Calculated properties

| compound | theory | remark | standard deviation over sites beside voids of the energy as two hydroxyls less that as the whole molecule [eV] |
|---|---|---|---|
| amorphous InGaZnO4 after uptake of one water molecule (molecular, or dissociative to give two OH) | HSE06 | a learned potential made the glass; not checked against measurements, and a related check on crystals missed | 0.17 |